monoclinic La6CP2S3 (C2/m, monoclinic); r²SCAN+rVV10; La 5d projected DOS at the Fermi level (states/eV per La atom) 0.48; La 4f projected DOS at the Fermi level (states/eV per La atom) 0.063; C 2p projected DOS at the Fermi level (states/eV per C atom) 0.093; P 3p projected DOS at the Fermi level (states/eV per P atom) 0.066; S 3p projected DOS at the Fermi level (states/eV per S atom) 0.047